Calculations on Li2Cd2NP (R3m) with MACE-MPA-0 (machine-learned potential) yield a volume of 16.0 Å³/atom.
Calculations on Sc5AlN6 (R3) with PBE yield a volume of 13.0 Å³/atom.